Q: What does DFT-r2SCAN give for tetragonal NiCoHfSi2 (I-4m2)?
A: The unit-cell parameter a is 3.688 Å, the length of lattice vector c is 9.674 Å, the density is 8.892 g/cm^3, the avg. NN distance r_NN is 2.361 Å and the minimum interatomic distance is 2.239 Å.

Q: What does DFT (LDA) give for a 2D sheet of CdI2-type platinum diselenide (1 layer)?
A: The valence band maximum below the vacuum level is 5.89 eV.